Calculated properties

PBEsol on HSE06 geometries run on AlN, Al-site Li next to Al-site Ga, charge +1, spin 3/2, about Cs symmetry, nucleus: N with 2 Al at 1.89 Å, 1 Ga at 1.96 Å and 1 Li at 2.08 Å, 3.48 Å from the atom with the most spin finished: isotropic ¹⁴N hfcc = 4.29 MHz, dipolar hyperfine coupling T of ¹⁴N (A∥ = A_iso + 2T) = 7.78 MHz, e²Qq/h (¹⁴N) = 3.19 MHz, atomic spin population (Voronoi partitioning) = 0.543 electrons
PBEsol on HSE06 geometries run on wurtzite GaN in P63mc, B on Ga's site next to Ca on Ga's site, charge 0, spin 1/2, about Cs symmetry, nucleus: N with 4 Ga at 1.94 to 1.95 Å, 2.99 Å from the atom with the most spin, mean of 2 alike finished: isotropic ¹⁴N hfcc = 3.30 MHz, dipolar hyperfine coupling T of ¹⁴N (A∥ = A_iso + 2T) = 3.41 MHz, atomic spin population (Voronoi partitioning) = 0.064 electrons
HSE06 run on BN in F-43m, S on N's site next to a vacancy of B, charge -1, spin 1/2, about C3v symmetry, nucleus: N with 3 B at 1.49 to 1.51 Å, 2.35 Å from the atom with the most spin, mean of 3 alike finished: isotropic ¹⁴N hfcc = 25.0 MHz, dipolar hyperfine coupling T of ¹⁴N (A∥ = A_iso + 2T) = 8.76 MHz, e²Qq/h (¹⁴N) = -2.06 MHz, electric field gradient asymmetry parameter = 0.13, atomic spin population (Voronoi partitioning) = 0.156 electrons, N_s↑ − N_s↓ in the atom's PAW sphere = 0.010 electrons
r²SCAN on HSE06 geometries run on Si2N2O in Cmc21, P on Si's site next to P on Si's site, charge -1, spin 1/2, about C1 symmetry, nucleus: N with 2 Si at 1.71 to 1.74 Å and 1 P at 1.73 Å, 1.73 Å from the atom with the most spin (remark: this charge is never the stable one; in a test radical the isotropic part was over 25% off the all-electron value) finished: isotropic ¹⁴N hfcc = 5.09 MHz, dipolar hyperfine coupling T of ¹⁴N (A∥ = A_iso + 2T) = 3.22 MHz
DD-PBE0 on HSE06 geometries run on tetragonal HfSiO4 in I41/amd, #141, Si on the Hf site next to O-site N, charge -2, spin 1/2, about C1 symmetry, nucleus: N with 2 Si at 1.65 to 1.68 Å and 1 Hf at 2.15 Å, part of the defect, 1.68 Å from the atom with the most spin finished: isotropic ¹⁴N hfcc = 23.9 MHz, dipolar hyperfine coupling T of ¹⁴N (A∥ = A_iso + 2T) = 3.54 MHz, atomic spin population (Voronoi partitioning) = 0.064 electrons
PBEsol on HSE06 geometries run on β-Si3N4, Si-site Pd, charge -3, spin 1/2, about C1 symmetry, nucleus: N with 3 Si at 1.72 to 1.77 Å, 3.14 Å from the atom with the most spin finished: isotropic ¹⁴N hfcc = 5.23 MHz, dipolar hyperfine coupling T of ¹⁴N (A∥ = A_iso + 2T) = 1.11 MHz, e²Qq/h (¹⁴N) = -2.06 MHz, atomic spin population (Voronoi partitioning) = 0.028 electrons
r²SCAN on HSE06 geometries run on A-La2O3, La-site Sr next to O-site N, charge +3, spin 1/2, on the O site with 4 La at a mean 2.39 Å, about C1 symmetry, nucleus: N with 2 O at 1.35 Å, 1 Sr at 2.66 Å and 3 La at 2.68 to 3.29 Å, part of the defect and with the most spin (remark: in a test radical the isotropic part was over 25% off the all-electron value) finished: isotropic ¹⁴N hfcc = 49.4 MHz, dipolar hyperfine coupling T of ¹⁴N (A∥ = A_iso + 2T) = 35.1 MHz
PBEsol on HSE06 geometries run on cubic Y2O3 in Ia-3, #206, missing O atom next to O-site N, charge 0, spin 1/2, about C1 symmetry, nucleus: N with 4 Y at 2.20 to 2.28 Å, part of the defect, 4.51 Å from the atom with the most spin finished: isotropic ¹⁴N hfcc = 3.02 MHz, dipolar hyperfine coupling T of ¹⁴N (A∥ = A_iso + 2T) = 1.00 MHz, e²Qq/h (¹⁴N) = -0.56 MHz, atomic spin population (Voronoi partitioning) = 0.029 electrons
HSE06 run on alpha-Al2O3 in R-3c, #167, O-site N next to Al-site Mg, charge +1, spin 1/2, about C1 symmetry, nucleus: N with 1 O at 1.42 Å, 2 Al at 1.93 to 2.06 Å and 1 Mg at 2.15 Å, part of the defect and with the most spin finished: isotropic ¹⁴N hfcc = 31.3 MHz, dipolar hyperfine coupling T of ¹⁴N (A∥ = A_iso + 2T) = 39.6 MHz, e²Qq/h (¹⁴N) = -7.55 MHz, electric field gradient asymmetry parameter = 0.52, atomic spin population (Voronoi partitioning) = 0.740 electrons, N_s↑ − N_s↓ in the atom's PAW sphere = 0.021 electrons
HSE06 run on monoclinic ZrO2, O-site N next to Zr-site Ge, charge 0, spin 1/2, on the O site with 3 Zr at a mean 2.09 Å, about C1 symmetry, nucleus: N with 1 Ge at 1.93 Å and 2 Zr at 2.25 to 2.28 Å, part of the defect and with the most spin (remark: this charge is never the stable one) finished: isotropic ¹⁴N hfcc = 24.9 MHz, dipolar hyperfine coupling T of ¹⁴N (A∥ = A_iso + 2T) = 38.9 MHz, e²Qq/h (¹⁴N) = 5.28 MHz, electric field gradient asymmetry parameter = 0.86, atomic spin population (Voronoi partitioning) = 0.901 electrons, N_s↑ − N_s↓ in the atom's PAW sphere = 0.020 electrons
HSE06 run on m-HfO2, Hf-site Zr next to O-site N, charge +2, spin 1/2, on the O site with 3 Hf at a mean 2.08 Å, about C1 symmetry, nucleus: N with 1 O at 1.38 Å, 1 Zr at 2.15 Å and 1 Hf at 2.24 Å, part of the defect and with the most spin finished: isotropic ¹⁴N hfcc = 34.1 MHz, dipolar hyperfine coupling T of ¹⁴N (A∥ = A_iso + 2T) = 40.1 MHz, e²Qq/h (¹⁴N) = -6.93 MHz, electric field gradient asymmetry parameter = 0.52, atomic spin population (Voronoi partitioning) = 0.780 electrons, N_s↑ − N_s↓ in the atom's PAW sphere = 0.022 electrons